At the GGA-PBEsol level, MoSiC2 (P63mc) shows an a of 3.092 Å and a c of 11.10 Å.